{"compound": "monoclinic La2YIn3Te6", "space_group": "C2/m", "system": "neutral native tellurium interstitial, 36 atoms per supercell, pure elements as reference", "method": "r2SCAN meta-GGA", "formation energy [eV]": 1.14}
{"compound": "Ba2WO5", "space_group": "Pnma", "system": "Pt substituting for W, 1 in 4", "method": "r2SCAN meta-GGA", "lattice constant a [Å]": 7.408, "lattice constant b [Å]": 5.735, "lattice constant c [Å]": 11.54, "mean distance from the doped site to its 6 nearest neighbours [Å]": 1.962, "change in volume per atom [%]": -0.187}